rhombohedral HgZnSeTe (space group R3m) | r2SCAN+rVV10 | E_form: -0.39 eV per atom
cubic cesium lead oxide (Cs2Pb2O3) (space group I2_13) | MACE-MPA-0 (machine-learned potential) | E_form: -1.34 eV per atom
rhombohedral iron chromium tin oxide (FeCr2SnO6) (space group R3) | r2SCAN+rVV10 | E_form: -2.02 eV per atom
trigonal calcium rhodium platinum oxide (CaRhPtO6) (space group P312) | r2SCAN | E_form: -1.24 eV per atom
rhombohedral Be2Zn3S2Te3 (space group R3m) | HSE06 | E_form: -0.62 eV per atom
monoclinic strontium magnesium oxide (Sr5MgO6) (space group C2/m) | r2SCAN | E_form: -2.86 eV per atom
rhombohedral In4GaAs2P3 (space group R3m) | PET-OMat-S (machine-learned potential) | E_form: -0.23 eV per atom
InGa3AsSb3 (space group Pm) | HSE06 | E_form: -0.25 eV per atom
rhombohedral calcium magnesium sulfide (CaMgS2) (space group R-3m) | r2SCAN | E_form: -2.04 eV per atom
orthorhombic HgZn4Se4Te (space group Imm2) | r2SCAN | E_form: -0.67 eV per atom
monoclinic Mg4Ga2AsPN8 (space group Pm) | PBEsol | E_form: -0.72 eV per atom
orthorhombic copper indium telluride (space group Pmn2_1) | r2SCAN | E_form: -0.32 eV per atom [experiment: CuInTe2 (I-42d): formation enthalpy = -107.1 kJ/mol]